First-principles data

[DFT (r2SCAN)] Ge₂Ni₂TiZr [P4̄m2, tetragonal]: volume = 16 Å³ per atom
[r2SCAN+rVV10] FePt3Ni4 [Immm], (010) surface, 7.5 Å film: net magnetic moment = 1.0 μB per atom
[DFT-PBEsol] Mg₅Pt₄Zn₄ [P1̄, triclinic], point defect Pt(Zn)[0], supercell size: 26 atoms, reference: pure elements: formation energy = -0.3 eV
[DFT-PBEsol] Al₂HfPd₈ [Immm, orthorhombic], (001)-oriented surface, t_film = 18.2 Å: surface energy = 1.8 J/m²